Computed values

formula, space group, functional, result, measured
Al5CrO6(OH)6, "Cm, no. 8", r2SCAN+U, density 3.26 g/cm³; decomposition energy (negative if stable) 11 meV/atom, -
TiMnIr2, "Fm-3m, no. 225", DFT (r2SCAN), density 13.97 g/cm³; decomposition energy (negative if stable) -54 meV/atom; crystal binding energy relative to isolated atoms 6.32 eV/atom; D(E_F) 0.12 per eV per atom, -
Mg2BN2(N3), R-3m, DFT (r2SCAN), density 2.28 g/cm³; decomposition energy (negative if stable) 127 meV/atom; crystal binding energy relative to isolated atoms 4.80 eV/atom, -
Cs2La2CoS5, "Cmcm, no. 63", r2SCAN+rVV10, density 4.11 g/cm³; decomposition energy (negative if stable) 25 meV/atom; crystal binding energy relative to isolated atoms 4.87 eV/atom, -
CoFeO2(OH)2, P21/c, DFT (r2SCAN), density 5.03 g/cm³; decomposition energy (negative if stable) 38 meV/atom; crystal binding energy relative to isolated atoms 4.48 eV/atom, -
sanguite (KCuCl3), P21/c, r2SCAN+rVV10, density 3.00 g/cm³; decomposition energy (negative if stable) -19 meV/atom; crystal binding energy relative to isolated atoms 3.22 eV/atom, density 2.86 g/cm³ (monoclinic)
Fe2V2O7, "P-1, no. 2", DFT (r2SCAN), density 4.84 g/cm³; decomposition energy (negative if stable) 34 meV/atom; crystal binding energy relative to isolated atoms 5.68 eV/atom; D(E_F) 0.26 per eV per atom, -
YMgSn, "I4/mmm, no. 139", DFT (r2SCAN), density 5.02 g/cm³; decomposition energy (negative if stable) -66 meV/atom; crystal binding energy relative to isolated atoms 3.71 eV/atom; D(E_F) 0.33 per eV per atom, -
FeNiP, P-62m, DFT (r2SCAN), density 7.37 g/cm³; decomposition energy (negative if stable) 52 meV/atom; crystal binding energy relative to isolated atoms 4.62 eV/atom; D(E_F) 0.16 per eV per atom, -
MnH2BO3(OH), "P21, no. 4", DFT (PBE), density 2.29 g/cm³; crystal binding energy relative to isolated atoms 4.76 eV/atom, -
NaLiCrO3, "Cc, no. 9", r2SCAN+U, density 3.17 g/cm³, -
Cs3CoS3, "Cmcm, no. 63", DFT (r2SCAN), density 3.42 g/cm³; decomposition energy (negative if stable) 37 meV/atom; crystal binding energy relative to isolated atoms 3.27 eV/atom, -